r2SCAN meta-GGA run on C diffusion along the coincidence interface of Mo(110) with Ta-terminated WC-type TaN(0001), matched at 15:14 surface cells, rotated by 0.4°, TaN strained by 1.4% and -0.7% (remark: this method missed its lab check; an idealized interface) finished: migration barrier of the interstitial C (along [-111]) = 2.93 eV, migration barrier of the interstitial C (along [1-12]) = 2.93 eV
RPBE run on C diffusion along the Σ13 (320)[001] symmetric tilt grain boundary in fcc Cu (remark: the same calculation in r2SCAN missed its lab check) finished: migration barrier of the interstitial C (along [001]) = 0.65 eV, migration barrier of the interstitial C (along [2-30]) = 1.10 eV